Computed values

Q: What does DFT-PBEsol give for ZnCo2Ga in Fm-3m, #225?
A: The lowest Γ-point phonon frequency excluding acoustic modes (imaginary reported as negative) is 219.6 cm^-1.

Task: estimate the HISS result for Al4PAsSb2 in Pmm2, #25 (remark: doubtful).
Answer: conduction-band effective mass 0.31 m₀

Q: What does MS0 give for RbK2LaI6 in R3, #146?
A: The cell volume per atom is 52 Å³/atom.

Q: What does DFT-r2SCAN give for AlB2N2P in I-4m2, #119?
A: The conduction-band effective mass is 0.35 m₀.

Q: What does OFR2 give for CsC2O2 in C2/m, #12?
A: The cell volume per atom is 18 Å³/atom.

Task: estimate the PBEsol+DMFT result for AlLaRu2Ge2 in P4mm, #99.
Answer: largest long-lived d-shell local moment in the paramagnetic state 0.073 μB, max. instantaneous d moment 1.435 μB and quasiparticle mass enhancement 1.052

Q: What does DFT-HSE06 give for TaW2Ti2 in I4/mmm (on the lattice of TaW2Mo2)?
A: The density of electronic states g(E) within roughly 0.2 eV on either side of the Fermi level is 1.053 states/eV per atom.

Task: estimate the DFT-HSE06 result for KTlS5 in Cm, #8.
Answer: computed E_gap 2.3 eV

Q: What does DFT (LDA) give for WC-type ZrSe in P-6m2?
A: The density of electronic states g(E) within roughly 0.2 eV on either side of the Fermi level is 0.105 states/eV per atom.

Task: estimate the BEEF-vdW result for Sr2CaPbTe4 in P2/m, #10 (+1% uniaxial strain along [001]).
Answer: lowest Γ-point phonon frequency excluding acoustic modes (imaginary reported as negative) 36.76 cm^-1

Q: What does HISS give for CdZn2Se3 in P3m1, #156 (at 3 GPa) (remark: without LO-TO splitting)?
A: The ω_max(Γ) is 249 cm^-1.

Task: estimate the OFR2 result for CuGa3As2Se2 in P-4m2 (remark: doubtful: the gap is so narrow that the bands may be crossed or inverted).
Answer: computed min. direct gap 0.119 eV

Task: estimate the SCAN+rVV10 result for LaCo2Ag in P4/mmm (remark: doubtful: it relaxed to a cell whose proportions differ from the given one's by over 8%).
Answer: formation energy from the elements 0.3 eV/atom

Q: What does DFT-PBEsol give for CaPdRuGe2 in I-4m2, #119?
A: The B0 is 113 GPa.

Q: What does rev-vdW-DF2 give for Ca4Ir2InGaN2 in I4/mmm, #139?
A: The density of electronic states g(E) within roughly 0.4 eV on either side of the Fermi level is 0.461 states/eV per atom and the maximum zone-centre phonon frequency ω_max of the modelled cell is 867.4 cm^-1.

Task: estimate the DFT-PBEsol result for CaAgZnSi2 in I-4m2, #119 (+1.5% biaxial strain in the (001) plane).
Answer: cell volume per atom 18 Å³/atom

Task: estimate the r2SCAN-L result for CdHgZn3Se5 in R3m, #160 (remark: doubtful: it includes the strain energy of another functional's geometry).
Answer: formation energy from the elements -0.6 eV/atom

Task: estimate the DFT-r2SCAN result for HfTi4Mn in C2/m, #12 (-3.6% biaxial strain in the (001) plane, other dimensions held).
Answer: density of electronic states g(E) within roughly 0.2 eV on either side of the Fermi level 0.720 states/eV per atom, total energy per atom referenced to zero strain 46.15 meV/atom and half-trace of the in-plane stress tensor (compression negative) -13.34 GPa

Q: What does DFT-r2SCAN give for InGa2AlSb4 in R3m, #160?
A: The crystal density is 5.217 g/cm3, the mean nearest-neighbour (NN) spacing is 2.680 Å, the lattice parameter along the a axis is 4.419 Å, the lattice constant c is 43.38 Å and the mean distance d_avg of the 4 nearest atoms from the Sb site is 2.709 Å.

Q: What does AM05 give for PtSnS in Pca21, #29?
A: The formation energy from the elements is -0.5 eV/atom.

Task: estimate the MACE-MPA-0 (machine-learned potential) result for Ta4Mo5 in P-3m1, #164 (remark: without LO-TO splitting).
Answer: ω_max(Γ) 222 cm^-1

Task: estimate the DFT-r2SCAN result for BeZn2Se3 in Imm2 (on the lattice of BeZn2S3).
Answer: computed E_gap 2.7 eV

Task: estimate the PET-OMAD-S (machine-learned potential) result for In2Al5P3As4 in R3m, #160.
Answer: formation energy from the elements -0.4 eV/atom

Task: estimate the DFT-PBEsol result for Hg3Zn3Se2S2Te2 in Cm, #8.
Answer: formation energy from the elements -0.4 eV/atom